compound; space group; theory; incompressibility [GPa]
Sc4Ni3Si; Pmm2; r²SCAN; 100